[PBEsol] ordered ZnS0.5Se0.5 (#8) (remark: doubtful: it includes the strain energy of another functional's geometry): ΔHf = -0.73 eV per atom
[r2SCAN] Ga2In2AsSb3 (#160) (remark: doubtful: it includes the strain energy of another functional's geometry): ΔHf = -0.26 eV per atom
[r2SCAN] InGa5As6 (#156): ΔHf = -0.43 eV per atom
[r2SCAN] AlTi4C2As (#187): ΔHf = -0.92 eV per atom
[PBE+D3(BJ)] ZnCaO2 (#141): ΔHf = -2.23 eV per atom
[PBE+D3(BJ)] ZnS (P3m1): ΔHf = -0.87 eV per atom; vs experiment: ZnS (sphalerite, F-43m): formation enthalpy -205.98 kJ/mol (298.15 K)
[PBE] Hf2GeSiO8 (#119) (remark: doubtful: it includes the strain energy of another functional's geometry): ΔHf = -2.89 eV per atom
[r2SCAN] Tl3AlGa2S3Se3 (Cm) (remark: doubtful: it includes the strain energy of another functional's geometry): ΔHf = -0.49 eV per atom
[PBEsol] ordered WSe1.75S0.25, 2D sheet: ΔHf = -0.62 eV per atom
[PET-OMat-S (machine-learned potential)] MoN (#216): ΔHf = -0.16 eV per atom; vs experiment: MoN (phase not stated): formation enthalpy -70 kJ/mol
[PBE] Mg8Ni4B (Fd-3m): ΔHf = -0.20 eV per atom
[PBE] Nb2Ti2ZrN5 (#44): ΔHf = -1.40 eV per atom
[LDA] Mn2Mg2N (#123) (remark: doubtful: it includes the strain energy of another functional's geometry): ΔHf = 0.04 eV per atom
[PBE+D3(BJ)] SnHfS4 (#156): ΔHf = -1.11 eV per atom
[SevenNet-0 (machine-learned potential)] RbLiMgF4 (P4/mmm): ΔHf = -2.97 eV per atom
[revPBE] InNaCl4 (#166) (remark: doubtful: it includes the strain energy of another functional's geometry): ΔHf = -1.11 eV per atom
[r2SCAN] monoclinic GaAlO3 (remark: doubtful: it includes the strain energy of another functional's geometry): ΔHf = -2.72 eV per atom
[PET-OMat-S (machine-learned potential)] PtPdGe2 (P21/m): ΔHf = -0.47 eV per atom
[LAK] rutile-type WO2 (remark: doubtful: it includes the strain energy of another functional's geometry): ΔHf = -2.02 eV per atom; vs experiment: WO2 (P21/c): formation enthalpy -570 kJ/mol (298 K)
[PBEsol] BaSrZr2O6 (P4/mmm) (remark: doubtful: it includes the strain energy of another functional's geometry): ΔHf = -3.39 eV per atom
[LDA] ZrMoSi4 (P2) (remark: doubtful: it includes the strain energy of another functional's geometry): ΔHf = -0.57 eV per atom
[PET-OMat-S (machine-learned potential)] Cu5Nb2Ti3 (#156): ΔHf = 0.14 eV per atom
[PBE] Mo2S2SeTe (P3m1) (remark: doubtful: it includes the strain energy of another functional's geometry): ΔHf = -0.62 eV per atom
[RPBE] WTa5C6 (#65) (remark: doubtful: it includes the strain energy of another functional's geometry): ΔHf = -0.51 eV per atom